{"compound": "CaCuO2", "space_group": "Cmmm", "method": "r²SCAN+U", "net magnetization [μB per atom]": 0.00}
{"compound": "Li8CuAg2AuSb4", "space_group": "I-42m", "method": "r2SCAN", "net magnetization [μB per atom]": 0.00}
{"compound": "As1 Au4 Ba8 P3", "space_group": "Pm3̄m, cubic", "method": "r²SCAN+rVV10", "net magnetization [μB per atom]": 0.00}
{"compound": "tungsten boride W₄B₃", "space_group": "Imm2, orthorhombic", "method": "PBEsol", "net magnetization [μB per atom]": 0.00}
{"compound": "gadolinium scandium oxide Gd₅Sc₃O₁₂", "space_group": "P2₁/c, monoclinic", "method": "r2SCAN", "remark": "the magnetic order is undecided", "net magnetization [μB per atom]": 0.35}
{"compound": "B6 Fe4 O13", "space_group": "Cc, monoclinic", "method": "r²SCAN+U", "net magnetization [μB per atom]": 0.00}
{"compound": "Bi1 P1 Se3", "space_group": "R3c, rhombohedral", "method": "r2SCAN", "net magnetization [μB per atom]": 0.00}
{"compound": "Ba3ScTe5", "space_group": "P63/mcm", "method": "r²SCAN+rVV10", "net magnetization [μB per atom]": 0.00}
{"compound": "scandium osmium telluride Sc₁₃Os₃Te₈", "space_group": "P4̄n2, tetragonal", "method": "r²SCAN+rVV10", "net magnetization [μB per atom]": 0.00}
{"compound": "K2ZnSb", "space_group": "R3m", "method": "r2SCAN", "net magnetization [μB per atom]": 0.00}
{"compound": "Mg2ZrN2", "space_group": "P-3m1", "method": "r²SCAN+rVV10", "net magnetization [μB per atom]": 0.00}
{"compound": "rutile SnO2", "space_group": "P42/mnm", "method": "r²SCANh", "net magnetization [μB per atom]": 0.00}
{"compound": "lithium nickel beryllium silicide LiNiBeSi", "space_group": "F4̄3m, cubic", "method": "r²SCAN+rVV10", "net magnetization [μB per atom]": 0.00}
{"compound": "B6 K3 Nb2 O18 Ta1", "space_group": "P1̄, triclinic", "method": "r2SCAN", "net magnetization [μB per atom]": 0.00}
{"compound": "Be1 Cu2 Se4 Si1", "space_group": "I4̄2m, tetragonal", "method": "r2SCAN", "net magnetization [μB per atom]": 0.00}
{"compound": "N1 P1 S1", "space_group": "P2₁2₁2₁, orthorhombic", "method": "r²SCAN+D4", "net magnetization [μB per atom]": 0.00}